Simulation summary

We ran r2SCAN+rVV10 on orthorhombic BrIS₂Tb₂ in Pmm2, No. 25 and found that its minimum Tb–S interatomic distance is 2.72 Å, its minimum Tb–Br interatomic distance is 2.83 Å and its minimum Tb–I interatomic distance is 3.03 Å.
When beta-O₇P₂Zn₂ is calculated with DFT (r2SCAN), the minimum P–O interatomic distance is 1.52 Å and the minimum Zn–O interatomic distance is 2.01 Å.
We ran DFT (r2SCAN) on rock salt AsSn and found that its minimum Sn–As interatomic distance is 2.87 Å.
When orthorhombic BaLu₂O₄ in Pnma, No. 62 is calculated with DFT (r2SCAN), the minimum Lu–O interatomic distance is 2.20 Å and the minimum Ba–O interatomic distance is 2.68 Å.
When triclinic ordered Sb₂Se₀.₇₅S₂.₂₅ in P-1, No. 2 is calculated with r2SCAN+rVV10, the minimum Sb–S interatomic distance is 2.46 Å and the minimum Sb–Se interatomic distance is 2.60 Å.
We ran DFT (r2SCAN) on monoclinic ordered Mg₀.₇₅Zn₀.₂₅O in Cm, No. 8 and found that its minimum Mg–O interatomic distance is 1.96 Å and its minimum Zn–O interatomic distance is 1.97 Å.
We ran r2SCAN+U on perovskite CaFeO₃ in Pnma, No. 62 and found that its minimum Fe–O interatomic distance is 1.92 Å and its minimum Ca–O interatomic distance is 2.35 Å.
When monoclinic NiSe₄Te in C2/m, No. 12 is calculated with r2SCAN+rVV10, the minimum Ni–Se interatomic distance is 2.43 Å and the minimum Te–Se interatomic distance is 2.78 Å.
When monoclinic BrCY in C2/m, No. 12 is calculated with r2SCAN+rVV10, the minimum C–C interatomic distance is 1.33 Å, the minimum Y–C interatomic distance is 2.32 Å and the minimum Y–Br interatomic distance is 2.87 Å.
When cubic Mn₂NTi₄ in Fd-3m, No. 227 is calculated with DFT (r2SCAN), the minimum Ti–N interatomic distance is 2.14 Å and the minimum Ti–Mn interatomic distance is 2.49 Å.
We ran r2SCAN+rVV10 on La4P2Se in R-3m and found that its minimum La–P interatomic distance is 2.95 Å and its minimum La–Se interatomic distance is 3.09 Å.
We ran DFT (r2SCAN) on orthorhombic CaO₃Zr and found that its minimum Zr–O interatomic distance is 2.10 Å and its minimum Ca–O interatomic distance is 2.33 Å.